First-principles data

| compound | functional | remark | log₁₀ of the charge carried by compensating defects in e per cm³ |
|---|---|---|---|
| 10^19 cm⁻³ Ga-doped germanium grown at a temperature of 1200 °C | r²SCAN | an upper limit | 12 |